Simulation summary

* O vacancy near the amorphous La2O3/amorphous SiO2 interface, 1.5 Å into the amorphous La2O3 from interface 2, at a site bonded to 4 La: HSE06 hybrid DFT (remark: one site in one model; a lower electronic state wasn't relaxed; a nearby site is lower; a lower state of another sort isn't counted; not converged with the cell's size; this method missed its lab check; includes rebonding) vertical level above valence band of amorphous La2O3 (charge +1 to 0) 4.39 eV, relaxation energy after the vertical transition (charge +1 to 0) 0.77 eV, vertical level above valence band of amorphous La2O3 (charge 0 to +1) 2.82 eV, relaxation energy after the vertical transition (charge 0 to +1) 0.81 eV, mass-weighted displacement ΔQ between the charge states (+1/0) 5.3 amu^½ Å